a CaScBi2(11-20) slab (R-3m, rhombohedral) (12.7 Å thick) was studied in N12, where its density of states within about 0.2 eV of the Fermi level equals 0.515 states/eV per atom.
Within PET-MAD-S 1.6 (machine-learned potential), a neutral missing titanium atom in Ti4MoAl3 (P4/mmm, tetragonal) (32-atom cell, chemical potentials of the pure elements) (remark: doubtful: it relaxed to a cell whose proportions differ from the given one's by over 8%) is found to have a defect formation energy of 2.23 eV.
Within HISS, a Ra2PbTeO6(110) slab (Fm-3m, cubic) (12.3 Å thick) is found to have an ionization energy of 5.95 eV.
A neutral Zn-on-Sc antisite in ScZnRhO4 (Imma) (28-atom cell, from the pure elements) was studied in HSE (remark: doubtful: it includes the strain energy of another functional's geometry), where its defect formation energy equals 7.17 eV.
Within PBEsol+DMFT, Co3Si (I4/mmm, tetragonal) is found to have a largest lasting moment of a d shell in the paramagnet of 0.513 μB, a largest instantaneous moment of a d shell of 1.489 μB and a mass enhancement of the quasiparticles of 1.679.
A neutral Zn vacancy in Zr2Pd4ZnAl (P-3m1) (72-atom cell, from the pure elements) was studied in AM05 (remark: doubtful: it includes the strain energy of another functional's geometry), where its defect formation energy equals 1.72 eV.
Within MS-PBEl, a neutral missing mercury atom in Sr2HgO2Br2 (C2/m, monoclinic) (periodic cell with 28 atoms) is found to have a net spin moment of the cell of 2.001 μB and a largest spin moment on one atom of 0.709 μB.
uranyl chloride (UO2Cl2) (R-3m, rhombohedral) was studied in rVV10 (remark: doubtful), where its mean electron mass equals 8.93 m_e.
Within HSE, a neutral Hf interstitial in Hf2Se3 (P-31c) (40-atom cell, Hf-rich) (remark: doubtful: it includes the strain energy of another functional's geometry) is found to have a defect formation energy of 1.09 eV.
Within r²SCAN, Nb substituting for Ge in Mn2CoGe (F-43m) (1 in 8) is found to have a lattice constant a of 5.943 Å, a mean distance from the doped site to its 8 nearest neighbours of 2.619 Å and a change in volume per atom of -0.204 %.
The (110) surface of FeRhPdZn (F-43m) (4.2 Å film) was studied in r²SCAN, where its mean distance to the nearest neighbour equals 2.512 Å, its distance between the film's outermost nuclei equals 2.419 Å and its shortest distance between two atoms equals 2.460 Å.
Within TM, a neutral missing lanthanum atom in LaPt2Ag3 (P6/mmm, hexagonal) (periodic cell with 36 atoms) is found to have a density of states within about 0.4 eV of the Fermi level of 0.353 states/eV per atom.
Within PET-OMat-S (machine-learned potential), neutral hydrogen at an interstitial site in Cs2IrPdO6 (P-3m1, trigonal) (30-atom cell, chemical potentials of the pure elements) (remark: not the ground state) is found to have a defect formation energy of -1.18 eV.
Within GGA-PBEsol, YAgSSe (P2_1, monoclinic) is found to have a hole mass (harmonic mean over directions) of 0.487 m_e, a shear modulus (Hill average) of 30.55 GPa, a Young's modulus (Hill average) of 79.14 GPa, a Poisson's ratio (Hill average) of 0.295 and a longitudinal speed of sound in a polycrystal of 4.276 km/s.
TiAl2 (C2/m, monoclinic) was studied in HSE03, where its density of states within about 0.4 eV of the Fermi level equals 0.364 states/eV per atom.
Within HSE, a neutral Mg-on-Ge antisite (8-fold site) in BaMg4Ge3 (P4/mmm) (32-atom cell) is found to have a density of states within about 0.4 eV of the Fermi level of 0.187 states/eV per atom.